Computed values

According to PET-MAD-S 1.6 (machine-learned potential), MoGeSi (Cmcm) (ε_biax = +2% in the (010) plane) has a ΔE vs. the undeformed cell of 15.52 meV atom⁻¹ and an avg. in-plane stress (+ = tension) of 8.631 GPa. According to PET-MAD-S 1.6 (machine-learned potential), YSc2InN4 (I4/mmm) has an elastic constant C44 of 127.5 GPa, a Poisson's ratio from the Hill-averaged bulk and shear moduli of 0.225, a speed of sound (longitudinal, polycrystalline) of 7.738 km s⁻¹, an aggregate shear-wave velocity VS of 4.608 km s⁻¹ and a Debye temperature (elastic) of 653.0 K. According to PBE0@PBE, Ge2N2O (Cmc21) has a calculated lowest direct bandgap of 4.867 eV. According to PBE, GaAlO3 (R-3) (+1.5% biaxial strain in the (0001) plane, other dimensions held) has an avg. in-plane stress (+ = tension) of 7.702 GPa. According to PBEsol, PdNiGe2 (Pmn21) (+1.2% uniaxial strain along [010]) (remark: doubtful) has a ΔE vs. the undeformed cell of 0.803 meV atom⁻¹. According to revPBE, MnN (I-4m2) has a density of states N(E) averaged over approximately EF ± 0.4 eV of 0.801 states/eV per atom and a maximum site-projected spin moment of 1.811 μ_B. In experiments on MnN (θ, tetragonally distorted rocksalt, I4/mmm), the ordered moment is 3.3 μB (for Mn, 298 K, neutron powder diffraction). At the PBE+D3(BJ) level, ordered TiSe1.5Te0.5 (P3m1) (ε_biax = +0.5% in the (0001) plane) shows a strain component in the direction normal to (0001) of -0.417 %. According to GW (G0W0 from PBE), InBN2 (P3m1) has a calculated E_gap of 1.61 eV. According to PW91, LaFeO3 (Pm-3m) has a total magnetic moment per atom of 0.59 Bohr magnetons per atom. In experiments on LaFeO3 (orthorhombic perovskite, Pnma), the saturation moment per atom is 0.0088 μB (single crystal, in a saturating field, weak ferromagnetic moment of canted antiferromagnet). At the PBEsol level, K2AgMnF6 (Fm-3m) shows a formation energy of -2.32 eV atom⁻¹. At the PET-OMAD-S (machine-learned potential) level, ordered Hf0.5Ti1.5N (Pmn21) (under biaxial strain of +2.4% in the (001) plane, other dimensions fixed) shows a ΔE vs. the undeformed cell of 19.91 meV atom⁻¹ and an avg. in-plane stress (+ = tension) of 9.912 GPa. At the PBE level, Sc3InN4 (Cmmm) (-1% uniaxial strain along [001]) shows an atomic volume of 11.8 Å³/atom.